With HSE06 hybrid DFT, we obtain for Sn on Zr's site in monoclinic ZrO2 [P21/c] (charge +1, spin 1/2, about C1 symmetry, nucleus: O with 2 Zr at 2.07 to 2.10 Å and 1 Sn at 2.11 Å, 2.71 Å from the atom with the most spin) a principal component of A(¹⁷O) with the smallest absolute value of 2.23 MHz, a ¹⁷O A-tensor eigenvalue of intermediate magnitude of 2.42 MHz, a principal component of A(¹⁷O) with the largest absolute value of -18.3 MHz and a core correction A_1c to the ¹⁷O Fermi-contact hyperfine coupling of 5.51 MHz.
With HSE06 hybrid DFT, we obtain for the Va_O–N_O center in argutite (GeO2) (charge +2, spin 1/2, about C2v symmetry, nucleus: O with 3 Ge at 1.87 to 1.93 Å, 2.77 Å from the atom with the most spin, mean of 4 alike) a principal component of A(¹⁷O) with the smallest absolute value of 0.95 MHz, a ¹⁷O A-tensor eigenvalue of intermediate magnitude of 1.21 MHz, a principal component of A(¹⁷O) with the largest absolute value of -4.14 MHz and a core correction A_1c to the ¹⁷O Fermi-contact hyperfine coupling of 1.04 MHz.
Calculations on Va_Si in sinoite (Si2N2O) (charge -1, spin 1/2, about C1 symmetry, nucleus: O with 2 Si at 1.63 Å, 2.59 Å from the atom with the most spin) with HSE06 hybrid DFT (remark: this charge is never the stable one) yield a principal component of A(¹⁷O) with the smallest absolute value of -1.39 MHz, a ¹⁷O A-tensor eigenvalue of intermediate magnitude of -1.45 MHz, a principal component of A(¹⁷O) with the largest absolute value of -26.1 MHz and a core correction A_1c to the ¹⁷O Fermi-contact hyperfine coupling of 6.54 MHz.
Calculations on Va_Al in theta-Al2O3 (charge +2, spin 3/2, on the Al site with 4 O at a mean 1.77 Å, about C1 symmetry, nucleus: O with 3 Al at 1.76 to 1.84 Å, 7.68 Å from the atom with the most spin) with HSE06 hybrid DFT (remark: a lower, rearranged state exists; the state is in doubt; the ground state is unsure) yield a principal component of A(¹⁷O) with the smallest absolute value of -0.72 MHz, a ¹⁷O A-tensor eigenvalue of intermediate magnitude of -0.77 MHz, a principal component of A(¹⁷O) with the largest absolute value of -5.86 MHz and a core correction A_1c to the ¹⁷O Fermi-contact hyperfine coupling of 1.22 MHz.